- amorphous In-Ga-O with In:Ga = 1:2, O atom (of a hydroxyl; neighbours Ga at 1.85 Å (which has 4 O), In at 2.15 Å (6 O); H at 0.974 Å; 0.97 Å from the defect) at interstitial H (charge +1; as a hydroxyl; nearest metals Ga at 2.4 Å, In at 2.6 Å, In at 2.7 Å, In at 3.0 Å and Ga at 3.1 Å): r2SCAN ΔSCF (remark: a learned potential made the glass; without the cell's charged background, about 0.2 eV higher per unit of positive charge) E_B(O 1s) − ⟨E_B(O 1s, defect-free film)⟩ 1.79 eV
- bare m-ZrO2(-111) surface, O atom (bonded to O, and to 2 Zr of the surface) of intact adsorbed O3, 0.75 nm⁻² coverage: PBEsol ΔSCF on r2SCAN+rVV10 geometries (remark: not checked against measurements; less sure, as electrons probably drifted into a level that the hole pulls down) O 1s binding energy shift relative to O bonded to O in gas-phase O3 -4.78 eV
- HfO2/SiO2 on Si0.75Ge0.25(001) strained to Si, added O atom (bonded to 1 H at 0.96 Å and 1 Si at 1.67 Å with an angle of 114°; 0.1 Å into the amorphous SiO2 from the Si0.75Ge0.25/SiO2 interface at the channel's upper face) at an O vacancy with added H and OH (charge 0; 0.2 Å into the amorphous SiO2 from the Si0.75Ge0.25/SiO2 interface at the channel's upper face) in a stack: HSE06 ΔSCF (remark: atoms' shifts narrowly missed their lab check; one small model of the interface; the alloy is an ordered stand-in) O 1s binding energy shift with respect to the average peak position within the amorphous SiO2 on top of the channel without the defect -0.02 eV
- monoclinic HfO2(001)/amorphous SiO2 stack, O atom (bonded to 4 Hf at 2.18 to 2.23 Å; 3.1 Å from the defect's centre; 2.6 Å into the monoclinic HfO2 from the interface) at an O vacancy (charge 0; 0.8 Å into the monoclinic HfO2 from the interface) in a stack: r2SCAN ΔSCF on HSE06 geometries (remark: atoms' shifts narrowly missed their lab check; one small model of the interface) O 1s core-level shift (CLS) referenced to the same atom in the defect-free cell 0.02 eV
- amorphous oxide with a metal composition of In:Ga:Zn = 1:1:4, O atom (neighbours Ga at 1.87 Å (which has 4 O), Ga at 1.91 Å (5 O), Zn at 2.02 Å (4 O)), quenched, defect-free, sample ID 6: HSE06 ΔSCF on r2SCAN geometries (remark: not checked against measurements; a learned potential made the glass) E_B(O 1s) − ⟨E_B(O 1s, defect-free film)⟩ 0.40 eV
- amorphous Ga-Zn oxide (Ga:Zn = 2:1), O atom (neighbours Ga at 1.86 Å (which has 4 O), Ga at 1.87 Å (4 O), Ga at 1.91 Å (4 O)), defect-free, quenched sample 7: LAK ΔSCF on r2SCAN geometries (remark: not checked against measurements; a learned potential made the glass) E_B(O 1s) − ⟨E_B(O 1s, defect-free film)⟩ 0.38 eV
- amorphous HfO2 on monolayer WS2, O atom (bonded to 3 Hf at 2.00 to 2.30 Å; 3.5 Å from the defect's centre; 6.7 Å into the amorphous HfO2 from the interface) at an O vacancy (charge +2; 6.2 Å into the amorphous HfO2 from the interface) in a stack: HSE06 ΔSCF on HSE06+D3(BJ) geometries (remark: atoms' shifts narrowly missed their lab check; one small model of the interface; includes a wider rearrangement of the stack) core-level shift (CLS) of O 1s from its mean binding energy inside the pristine (defect-free) amorphous HfO2 0.42 eV
- a-SiO2/a-InGaZnO4 stack, O atom (bonded to 1 Ga at 1.82 Å and 2 Zn at 2.00 to 2.05 Å; 2.6 Å from the defect's centre; 6.8 Å into the amorphous InGaZnO4 from the interface) at W on Ga's site with added H (charge +3; spin moment 1 μB; 6.8 Å into the amorphous InGaZnO4 from the interface) in a stack: PBEsol ΔSCF on HSE06 geometries (remark: atoms' shifts narrowly missed their lab check; one small model of the interface; the mean of any spin-split line; includes a wider rearrangement of the stack; an unsure alignment) core-level shift (CLS) of O 1s from its mean binding energy inside the pristine (defect-free) amorphous InGaZnO4 0.81 eV
- clean Ru(0001) surface, O atom (bonded to C and Si, and to Ru of the surface; one of 2 alike) of intact adsorbed (3-aminopropyl)triethoxysilane, 0.63 nm⁻² coverage: PBEsol ΔSCF on r2SCAN+rVV10 geometries (remark: not checked against measurements) core-level O 1s binding-energy shift (relative to O bonded to C and Si in gaseous APTES, after adding the adsorbate-free surface's work function) 0.63 eV
- Al2O3 on 4H-SiC(0001), O atom (bonded to 3 Al at 1.76 to 1.94 Å; 5.4 Å from the defect's centre; 2.9 Å into the amorphous Al2O3 from the interface at the Si face (0001) of 4H-SiC) at interstitial H (charge +1; 4.0 Å into the amorphous Al2O3 from the interface at the Si face (0001) of 4H-SiC) in a stack: PBEsol ΔSCF on HSE06 geometries (remark: atoms' shifts narrowly missed their lab check; one small model of the interface) core-level shift (CLS) of O 1s from its mean binding energy inside the pristine (defect-free) amorphous Al2O3 -0.37 eV, initial-state contribution to the O 1s core-level shift relative to the mean line position inside defect-free amorphous Al2O3 -0.13 eV, final-state relaxation component of the oxygen 1s photoemission shift from the average line inside the amorphous Al2O3 before the defect is introduced -0.24 eV
- SiO2 on the polar faces of 4H-SiC, O atom (bonded to 3 Si at 1.80 to 1.90 Å; 2.6 Å from the defect's centre; 0.4 Å into the 4H-SiC from the interface at the C face (000-1) of 4H-SiC) at a Si vacancy (charge +1; spin moment 1 μB; 1.4 Å into the 4H-SiC from the interface at the C face (000-1) of 4H-SiC) in a stack: PBEsol ΔSCF on HSE06 geometries (remark: atoms' shifts narrowly missed their lab check; one small model of the interface; the mean of any spin-split line; atoms move off their sites; includes this model's interface dipole) core-level shift (CLS) of O 1s from its mean binding energy inside the pristine (defect-free) amorphous SiO2 1.32 eV
- InGaZnO4 in the amorphous state, O atom (of those within 4 Å) whose 1s level changes most at an O vacancy (charge +2): LAK ΔSCF on r2SCAN geometries (remark: not checked against measurements; a learned potential made the glass; without the cell's charged background, about 0.2 eV higher per unit of positive charge; some sites include a lasting rearrangement of the glass) site-averaged O 1s CLS (71 sites, site BE minus mean O BE in the defect-free film) 0.37 eV, E_b(O 1s, lowest of 71 sites) − E_b(O 1s, defect-free film mean) -0.64 eV, ΔBE(O 1s) relative to the O mean in the defect-free film (max of 71 sites) 1.27 eV, ΔBE(O 1s) vs. the defect-free film's O mean, avg. of the 5 sites bonded to 2 In + 1 Ga 0.16 eV
- In2O3 in the amorphous state, O atom (neighbours In at 2.10 Å (which has 5 O), In at 2.18 Å (5 O), In at 2.19 Å (3 O), In at 2.29 Å (5 O); 2.51 Å from the defect) at an O vacancy holding two H (charge 0; as two H on metals; the missing O was bonded to 4 In; nearest metals In at 2.1 Å, In at 2.2 Å, In at 2.4 Å, In at 2.9 Å and In at 3.9 Å): LAK ΔSCF on r2SCAN geometries (remark: not checked against measurements; a learned potential made the glass) E_B(O 1s) − ⟨E_B(O 1s, defect-free film)⟩ 0.23 eV
- amorphous In-Ga-Zn oxide (In:Ga:Zn = 2:3:1), O atom (neighbours Ga at 1.93 Å (which has 4 O), In at 2.22 Å (6 O), Zn at 2.22 Å (4 O), In at 2.34 Å (6 O); 3.91 Å from the defect) at an O vacancy (charge +2; the missing O was bonded to 1 In and 2 Ga; nearest metals In at 1.9 Å, Ga at 2.5 Å, Ga at 2.6 Å, Ga at 3.0 Å and Ga at 3.3 Å): r2SCAN ΔSCF (remark: not checked against measurements; a learned potential made the glass; without the cell's charged background, about 0.2 eV higher per unit of positive charge) E_B(O 1s) − ⟨E_B(O 1s, defect-free film)⟩ 0.17 eV
- amorphous oxide with a metal composition of In:Ga:Zn = 5:1:6, O atom (neighbours In at 2.09 Å (which has 6 O), In at 2.12 Å (3 O), In at 2.17 Å (6 O); 3.52 Å from the defect) at an O vacancy with one H 2.7 Å away (charge -1; as H on metal; the missing O was bonded to 2 In and 2 Zn; the metals nearest to the vacant site are In at 1.7 Å, Zn at 1.9 Å, In at 2.0 Å, Zn at 2.7 Å and Ga at 3.6 Å): r2SCAN ΔSCF (remark: not checked against measurements; a learned potential made the glass; it may ionize in a larger cell; metals trap two of the electrons, and in HSE06 such forms are almost never as stable as charge +1; without the cell's charged background, about 0.2 eV higher per unit of positive charge) E_B(O 1s) − ⟨E_B(O 1s, defect-free film)⟩ -1.13 eV
- amorphous In-Ga-Zn oxide (In:Ga:Zn = 1:3:6), random atom, defect-free: HSE06 ΔSCF on r2SCAN geometries (remark: not checked against measurements; a learned potential made the glass) ΔBE(O 1s) vs. the defect-free film's O mean, avg. of the 6 sites bonded to 1 In + 3 Zn -0.36 eV, average O 1s chemical shift for oxygen bonded to 4 Zn (3 sites, relative to the mean oxygen binding energy in the defect-free film) -0.06 eV, site-averaged Zn 2p CLS (16 sites, site BE minus mean Zn BE in the defect-free film) 0.05 eV, E_b(Zn 2p, lowest of 16 sites) − E_b(Zn 2p, defect-free film mean) -0.53 eV, ΔBE(Zn 2p) relative to the Zn mean in the defect-free film (max of 16 sites) 0.62 eV, 1σ spread of the Zn 2p core-level binding-energy shift over 16 sites 0.34 eV
- amorphous In-Ga-Zn oxide (In:Ga:Zn = 10:1:1), O atom (neighbours In at 2.04 Å (which has 6 O), In at 2.12 Å (6 O), In at 2.13 Å (6 O); 3.47 Å from the defect) at an O vacancy holding one H (charge +1; as H on metal; the missing O was bonded to 4 In; nearest metals In at 2.0 Å, In at 2.5 Å, In at 2.6 Å, In at 3.4 Å and In at 4.2 Å): HSE06 ΔSCF on r2SCAN geometries (remark: not checked against measurements; a learned potential made the glass; without the cell's charged background, about 0.2 eV higher per unit of positive charge) E_B(O 1s) − ⟨E_B(O 1s, defect-free film)⟩ -0.49 eV
- amorphous In-Zn oxide (In:Zn = 1:2), O atom (of a hydroxyl; neighbours Zn at 1.99 Å (which has 4 O), Zn at 2.03 Å (4 O), Zn at 2.12 Å (6 O); H at 0.986 Å; 0.99 Å from the defect) at interstitial H (charge +1; as a hydroxyl; nearest metals Zn at 2.3 Å, Zn at 2.4 Å, In at 2.5 Å, Zn at 2.5 Å and Zn at 2.6 Å): LAK ΔSCF on r2SCAN geometries (remark: a learned potential made the glass; without the cell's charged background, about 0.2 eV higher per unit of positive charge) E_B(O 1s) − ⟨E_B(O 1s, defect-free film)⟩ 1.47 eV
- amorphous In-Ga-O with In:Ga = 3:1, O atom (neighbours In at 2.12 Å (which has 5 O), In at 2.21 Å (5 O), In at 2.21 Å (6 O), In at 2.23 Å (6 O); 2.67 Å from the defect) at an O vacancy (charge 0; the missing O was bonded to 4 In; nearest metals In at 1.8 Å, In at 2.0 Å, In at 2.4 Å, In at 2.6 Å and In at 3.3 Å): LAK ΔSCF on r2SCAN geometries (remark: not checked against measurements; a learned potential made the glass; it may ionize in a larger cell) E_B(O 1s) − ⟨E_B(O 1s, defect-free film)⟩ -0.06 eV
- α-cristobalite SiO2(101) with 4.9 single silanols per nm², O atom (in C4FeO4; bonded to C; O-C 1.15 Å; one of 2 alike) of the adsorbed product of the step Fe(CO)5 → Fe(CO)4* + CO, coverage 0.61 per nm²: PBEsol ΔSCF on r2SCAN+rVV10 geometries (remark: not checked against measurements; the product may have lower forms; less sure, as electrons probably drifted into a level that the hole pulls down) O 1s BE shift from the 5-atom average of O bonded to C in gas-phase Fe(CO)5 -1.50 eV
- amorphous In-Ga-Zn oxide (In:Ga:Zn = 1:2:1), O atom (of a hydroxyl; neighbours Ga at 1.89 Å (which has 4 O), In at 2.23 Å (6 O); H at 0.975 Å; 0.98 Å from the defect) at interstitial H (charge +1; as a hydroxyl; nearest metals Ga at 2.5 Å, In at 2.7 Å, In at 3.0 Å, Zn at 3.0 Å and Ga at 3.1 Å): HSE06 ΔSCF on r2SCAN geometries (remark: a learned potential made the glass; without the cell's charged background, about 0.2 eV higher per unit of positive charge) E_B(O 1s) − ⟨E_B(O 1s, defect-free film)⟩ 1.75 eV
- a-Al2O3/a-In3GaZn2O8 stack, O atom (bonded to 1 S at 1.61 Å, 1 Al at 1.93 Å and 1 In at 2.35 Å; bonded to the added S; 1.8 Å into the amorphous In3GaZn2O8 from the interface) at an O vacancy with added S (charge +6; 1.1 Å into the amorphous In3GaZn2O8 from the interface) in a stack: PBEsol ΔSCF on HSE06 geometries (remark: atoms' shifts narrowly missed their lab check; one small model of the interface; includes a wider rearrangement of the stack; an unsure alignment; atoms move off their sites; the passivant doesn't stay bonded at the defect) O 1s core-level shift (CLS) referenced to the same atom in the defect-free cell 4.38 eV, O 1s ΔBE, initial-state part (with defect minus without, same atom) 4.52 eV, screening part of the defect-induced O 1s core-level shift (same atom, with vs. without the defect) -0.14 eV
- clean Pt(111) surface, O atom (bonded to O, and to 2 Pt of the surface) of intact adsorbed O2, 0.94 nm⁻² coverage: RPBE ΔSCF on r2SCAN+rVV10 geometries (remark: not checked against measurements) shift in O 1s core ionisation energy (binding energy plus adsorbate-free surface work function) relative to oxygen attached to 2 H in H2O gas -2.94 eV
- SiO2 on Si(001), O atom (bonded to 1 Si at 1.59 Å and 1 Sb at 1.92 Å with an angle of 170°; bonded to the added Sb; 3.8 Å into the amorphous SiO2 from the interface) at a Si dangling bond (backed by three O) with Sb in place of the Si (charge 0; 3.0 Å into the amorphous SiO2 from the interface) in a stack: PBEsol ΔSCF on HSE06 geometries (remark: atoms' shifts narrowly missed their lab check; one small model of the interface) O 1s core-level shift (CLS) referenced to the same atom in the defect-free cell -0.90 eV, O 1s ΔBE, initial-state part (with defect minus without, same atom) -0.30 eV, screening part of the defect-induced O 1s core-level shift (same atom, with vs. without the defect) -0.60 eV